{"compound": "Sr2ScMoO6", "space_group": "P2_1/c, no. 14", "method": "r2SCAN+U", "average volume per atom [Å3/atom]": 12.9}